With rigid-ion Morse (force field), we obtain for cubic BaTiO3 (strained +2.25% in shear between [110] and [001]) a frequency of the lowest Γ-point optical mode (negative values denote imaginary frequencies) of 185.1 cm-1. With GGA-PBE, we obtain for ordered Ge0.875Sn0.125 (P3m1) (-1.5% (0001) biaxial strain) a frequency of the lowest Γ-point optical mode (negative values denote imaginary frequencies) of 39.53 cm-1.